PBEsol run on PbZnS2 [Cm] (remark: doubtful) finished: electron effective mass = 0.20 mₑ
PBEsol run on Mg5Se4Te [I-4m2, No. 119] finished: bulk elastic modulus = 45 GPa